Cu3Al5 (Pmm2), uniaxial ε_[001] = -2.25%, ε_⊥ = 0; GGA-PBE (remark: doubtful); energy relative to the unstrained cell: 3.680 meV/atom
Mo3InTe3 (P63/m), +1.5% biaxial strain in the (0001) plane; PET-OMAD-S (machine-learned potential); energy relative to the unstrained cell: 2.151 meV/atom; mean in-plane stress, positive in tension: 0.849 GPa
NbP (I4_1md), +0.8% biaxial strain parallel to (001); PET-OMAD-S (machine-learned potential); energy relative to the unstrained cell: 1.989 meV/atom; mean in-plane stress, positive in tension: 2.558 GPa
WMoS4 (Pm), +1% biaxial strain in the (001) plane; PET-OMAD-S+D3(BJ) (machine-learned potential); energy relative to the unstrained cell: 3.126 meV/atom; mean in-plane stress, positive in tension: 3.019 GPa
In4Ga3AlN8 (P3m1), -0.5% biaxial strain parallel to (11-20); GFN1-xTB (tight binding); energy relative to the unstrained cell: 0.368 meV/atom; mean in-plane stress, positive in tension: -0.791 GPa
2H-BaCoO3, +2% biaxial strain parallel to (0001); PET-OMat-S (machine-learned potential); energy relative to the unstrained cell: 6.761 meV/atom; mean in-plane stress, positive in tension: 3.910 GPa
Hg3ZnCdSeTe4 (Cm), +2.4% equibiaxial strain in (010), other strain components zero; Stillinger-Weber (force field); energy relative to the unstrained cell: 11.55 meV/atom; mean in-plane stress, positive in tension: 2.368 GPa
CrB-type SrSi (Cmcm), -1.2% biaxial strain in the (100) plane; PET-OMAD-S (machine-learned potential); energy relative to the unstrained cell: 2.037 meV/atom; mean in-plane stress, positive in tension: -1.081 GPa